HfCeNa2Se4 (P2/m, monoclinic) by r2SCAN+rVV10 -> highest spin moment in any atom-centred sphere 1.03 μ_B
ScLiCs2Sb2 (Ibam, orthorhombic) by r2SCAN+rVV10 -> hole effective mass along a 0.50 m_0, mh* (∥ c) 0.68 m_0, b-axis hole effective mass 22 m_0
GaAgI2Br2 (P1, triclinic) by r2SCAN+rVV10 -> conduction-band density-of-states effective mass 0.45 m_0, Nc at 300 K 7.5e+18 cm^-3, energy separation between the two lowest conduction bands 1.44 eV, hole mass 2.0 m_0, valence band DOS mass 3.2 m_0, valence band effective density of states Nv at 300 K 1.4e+20 cm^-3
SnSr2S4 (Ama2, orthorhombic) by r2SCAN+rVV10 -> electron effective mass me* along the c direction 0.45 m_0, me* along a 0.63 m_0, effective electron mass in the b direction 0.67 m_0
HfNb3Ru4 (Pmmm), 99Ru Mössbauer spectrum by r2SCAN -> mean IS (vs. metallic Ru) 0.00 mm/s
Fe2LaPbO6 (Imm2, orthorhombic) by HSE06 -> calculated band-gap energy 0.00 eV
Pd2SrBaAs4 (Amm2, orthorhombic) by r2SCAN -> stiffness coefficient c11 126 GPa, stiffness coefficient c12 46.0 GPa, stiffness coefficient c13 54.0 GPa, stiffness coefficient c22 110 GPa, stiffness coefficient c23 49.7 GPa, stiffness coefficient c33 128 GPa
U6Fe16Si7C (Fm-3m) by r2SCAN -> total DOS at the Fermi energy calculated with SOC 1.06 per eV per atom
SnIn3Ba (Imm2, orthorhombic) by r2SCAN -> absorption cross section per unit volume of a small sphere in water from 400 to 700 nm 12 μm²/μm³, absorption cross section per unit volume of a small sphere in water from 700 to 1350 nm 4.3 μm²/μm³
Ga2IrNi9 (P4/mmm, tetragonal) by r2SCAN -> magnitude of ms(Ir) with SOC 0.72 μ_B, net spin moment with SOC 4.66 μB per formula unit
CsKIBr (R3m) by HSE06 -> calculated smallest direct gap 4.91 eV, calculated E_gap with SO coupling 4.58 eV, calculated smallest same-k valence-to-conduction gap with SOC 4.58 eV
La5N4F (Immm) by r2SCAN -> plasma frequency ωp 3.81 eV, r.m.s. Fermi speed 6.22 ×10⁵ m/s, ρλ 21.5 ×10⁻¹⁶ Ω m², ωp,min 2.99 eV, largest intraband plasma frequency 4.33 eV, resistivity × MFP along the best axis 17.6 ×10⁻¹⁶ Ω m²